A neutral Pt-on-Sb antisite (Pt$_{\mathrm{Sb}}$) in Hf$_2$FePtSb$_2$ (space group #122) (simulation box of 24 atoms) was studied in r2SCAN, where its average displacement of first-nearest-neighbor atoms away from the defect site equals -0.030 Å and its maximum atomic displacement in the host lattice equals 0.161 Å.

Cu substituting for Ni (Cu$_{\mathrm{Ni}}$) in Hf$_4$NiSi (space group #124) (1 out of 4) was studied in SG4, where its average DOS within approximately ±0.4 eV of the Fermi level equals 0.949 states/eV per atom.

D022 NbPd$_3$ (space group #139) was studied in HISS, where its average DOS within approximately ±0.4 eV of the Fermi level equals 0.331 states/eV per atom.

P substituting for O (P$_{\mathrm{O}}$) (site 2 of 3) in MgO (space group #72) (1 out of 24) was studied in r2SCAN, where its net spin magnetic moment per cell equals 1 μ_B.

Within r2SCAN, the (100) surface of Nb$_8$Ni (space group #139) (d$_{slab}$ = 4.8 Å) is found to have a mean distance to the closest neighbouring atom of 2.680 Å, a geometric slab thickness excluding atomic radii of 2.822 Å and a minimum interatomic distance of 2.632 Å.

Within PBEsol, TiMoAlC (space group #186) is found to have a min. optical phonon freq. at Γ (imag. as negative) of 88.39 cm-1.

Within LDA, the (001) surface of MgV$_4$S$_8$ (space group #216) (d$_{slab}$ = 9.7 Å) (remark: doubtful: it includes the strain energy of another functional's geometry) is found to have a specific surface energy of 0.53 J/m^2.

I substituting for S (I$_{\mathrm{S}}$) in 2H-GaS (1 out of 16) was studied in r²SCAN+D3(BJ) (remark: doubtful), where its unit-cell parameter c equals 15.71 Å.

Within WC, Pb$_2$CdTe$_3$ (space group #71) is found to have a calculated energy gap of 0.00 eV.

The (010) surface of MgCdZn$_2$Se$_4$ (space group #8) (d$_{slab}$ = 10.3 Å) was studied in HISS, where its ionization energy equals 6.72 eV.

Within r2SCAN, Au$_7$Ag$_6$ (space group #166) is found to have an average DOS within approximately ±0.4 eV of the Fermi level of 0.247 states/eV per atom.

The (100) surface of TaRuRhGa (space group #119) (d$_{slab}$ = 8.2 Å) was studied in r2SCAN, where its specific surface energy equals 2.55 J/m^2.